Computed values

formula & symmetry & functional & remark & result & measured \\
\hline
LaSi3N5 & P212121 & Boltzmann equation in r2SCAN & - & relative coherence contribution to the lattice thermal conductivity at room temperature (BTE, r2SCAN) 7 %; κ$_{l}$,avg at room temperature (r²SCAN) 7.81 W/(m·K); mean relative phonon linewidth at room temperature (BTE, r2SCAN) 0.9 % & thermal conductivity = 4.1 W/(m K) (ceramic) \\
LiAgNb2O6 & Cc & at 0 K, r2SCAN+rVV10 & - & maximum clamped Pockels coefficient r^S 77.76 pm/V; clamped n³r along the optimal direction 1073.2 pm/V; maximum clamped n³r/ε (ε along the applied field) 10.63 pm/V & - \\
Ti$_{2}$CoCsO$_{6}$ & No. 162 & DFT-r2SCAN & - & density ρ 4.06 g cm⁻³; energy relative to the most stable decomposition products 37 meV per atom; crystal binding energy relative to isolated atoms 5.80 eV atom⁻¹ & - \\
zircon-type NbBO$_{4}$ & - & DFT-r2SCAN & - & optical dielectric constant 5.47; minimum optical vibrational frequency 150 1/cm; maximum zone-center phonon frequency with LO-TO splitting 1143 1/cm; 1/ε$_{∞}$ − 1/ε_0 0.123 & - \\
InLiSb & No. 216 & DFT-r2SCAN & - & bandwidth of hyperbolic dispersion 0.00 eV; C*$_{ab}$ 8; lightness L* 84; color coordinate a* 4; b* value -7; lowest principal plasma energy 6.97 eV & - \\
PtLi$_{2}$ & No. 164 & DFT-r2SCAN & - & formation enthalpy -0.56 eV atom⁻¹ & - \\
NO$_{2}$ClF$_{2}$ & No. 2 & the Bethe-Salpeter equation (on r2SCAN's bands) & - & BSE binding energy of the lowest singlet exciton 3.556 eV; energy of the first bright exciton relative to the lowest singlet exciton 1756 meV; first bright exciton's total oscillator strength 0.23 per nm³; oscillator strength of the first bright exciton along its strongest polarization direction 0.7 per nm³; S$_{1}$–T$_{1}$ exciton energy gap 1116.1 meV & - \\
Y2PSe & P4/mmm & phonons alone in r2SCAN, at 300 K & - & electron mean free path λ at room temperature (r2SCAN) 10.1 nm & - \\
alpha-Fe$_{2}$O$_{3}$ & - & r2SCAN+U & - & formation enthalpy -1.70 eV atom⁻¹ & formation enthalpy = -824.2 kJ/mol (haematite, 298.15 K) \\
RbBr3 & I4/mcm & DFT-r2SCAN & - & static dielectric constant 10.8 & - \\
β-GaS & P63/mmc & DFT-r2SCAN & - & magnetization M 0.00 Bohr magnetons per atom & - \\
SiNF & No. 29 & r2SCAN+D4 & - & formation enthalpy -2.22 eV atom⁻¹ & - \\
CuS & No. 8 & DFT-r2SCAN & - & formation enthalpy -0.28 eV atom⁻¹ & CuS (P63/mmc): formation enthalpy = -53.1 kJ/mol (298 K) \\
Cr$_{2}$NiSe$_{2}$S$_{2}$ & No. 12 & r2SCAN+rVV10 & - & electron DOS mass 1.57 m_e; smallest principal value of the conduction-band effective mass tensor 0.62 m_e; electron effective mass in the heaviest direction 2.42 m_e; energy separation to the next conduction band at the CBM 0.81 eV; valence-band DOS effective mass 0.98 m_e; minimum eigenvalue of the hole effective-mass tensor 0.45 m_e & - \\
Zn$_{3}$CuMg$_{2}$ & No. 194 & DFT-r2SCAN & - & magnetization M 0.00 Bohr magnetons per atom & - \\
LiBaF3 & Pm-3m & DFT-HSE06 & - & magnetization M 0.00 Bohr magnetons per atom & - \\
Ba$_{5}$O$_{6}$ & No. 8 & DFT-r2SCAN & - & energy relative to the most stable decomposition products 9 meV per atom & - \\
PdHf$_{2}$ & No. 139 & r2SCAN+rVV10 & - & magnetization M 0.00 Bohr magnetons per atom & - \\
CsTlBi$_{2}$S$_{4}$ & #6 & r2SCAN+rVV10 & - & mean atomic volume 29.1 Å³ per atom & - \\
NaPO3 & P21 & r2SCAN+rVV10 & without LO-TO splitting & ω$_{max}$(Γ) 1284 1/cm & - \\
HgIBr & No. 59 & r2SCAN+rVV10 & - & hole effective mass in the heaviest direction 7.01 m_e; VB1–VB2 splitting at the VBM 0.28 eV; smallest splitting between the lowest and next conduction bands near the conduction band minimum 1.25 eV; smallest separation ΔE$_{min}$ to the next band for near-edge hole states 0.20 eV; average in-plane electron effective mass 0.22 m_e & - \\
Ta2Mo2O11 & R-3m & r2SCAN+rVV10 & - & mean atomic volume 15.2 Å³ per atom & - \\
CuTlO & No. 63 & DFT-HSE06 & - & mean atomic volume 20.6 Å³ per atom & - \\
Cd$_{2}$Bi$_{4}$O$_{7}$I$_{2}$ & No. 4 & r2SCAN, of the electrons alone, at long wavelengths & - & birefringence δ 0.107; refraction index 2.311 & - \\
CdCN2 & R3m & DFT-r2SCAN & - & effective mass of electrons 0.61 m_e & - \\
SrPbC$_{2}$O$_{6}$ & No. 160 & DFT-r2SCAN & - & mean atomic volume 13.0 Å³ per atom & - \\
Sn$_{2}$TeI$_{2}$ & No. 166 & r2SCAN+rVV10 & - & formation enthalpy -0.41 eV atom⁻¹ & - \\
AlBe$_{2}$MgN$_{3}$ & No. 186 & DFT-r2SCAN & - & static dielectric constant 11.0 & - \\
WAg$_{2}$S$_{4}$ & No. 121 & DFT-r2SCAN & - & mean atomic volume 25.5 Å³ per atom & - \\
PdSbTe & P213 & DFT-r2SCAN & - & ρ(300 K) for 8 nm × 8 nm wire from r2SCAN 61.0 μΩ·cm & - \\
Ag$_{3}$B$_{6}$O$_{10}$I & No. 160 & DFT-HSE06 & - & calculated bandgap energy 3.53 eV & - \\
β-TeO$_{2}$ & - & r2SCAN+D4 & - & magnetization M 0.00 Bohr magnetons per atom & - \\